Computed values

Compound, Space group, Case, Theory, Hole mass (harmonic mean over directions) [m_e]
Al2SiO5, Cmcm, on the lattice of Al2TiO5, SCAN+rVV10, 1.890
Ca2Al2O5, Immm, on the lattice of Sr2Al2O5, LDA, 1.651